DFT results

Task: estimate the PBEsol + transition-state theory with r²SCAN vibrations result for Si vacancy in TaSi2 (space group P6222) (remark: the same calculation in r2SCAN missed its lab check on diffusion in compounds).
Answer: base-10 logarithm of the c-axis defect diffusivity in cm²/s at 300 °C -9.8

Q: What does r²SCAN + transition-state theory with r²SCAN vibrations give for a zirconium interstitial (Zr_{i}) in ZrSi (space group Cmcm) (remark: this method missed its lab check on diffusion in compounds; its lowest form is Zr on Si's site plus Si interstitial; a lower path may exist)?
A: The log10 D_d ∥ a (defect diffusivity in cm²/s, T = 300 °C) is -14.6.

Q: What does r²SCAN + transition-state theory with r²SCAN vibrations give for the Ni adatom on Ni/Si-terminated fluorite NiSi2(331) (unreconstructed surface, lowest-energy termination) (remark: this method missed its lab check on pure metals' adatoms; a lower path may exist; this ideal face wouldn't be stable in equilibrium)?
A: The base-10 logarithm of the defect diffusion coefficient (cm²/s) parallel to [-110] at 300 °C is -16.5.

Task: estimate the PBEsol + transition-state theory with r²SCAN vibrations result for a vacant hafnium site (Va_{Hf}) in AlHf (space group Cmcm) (remark: the same calculation in r2SCAN missed its lab check on diffusion in compounds).
Answer: log10 D_d ∥ a (defect diffusivity in cm²/s, T = 300 °C) -17.5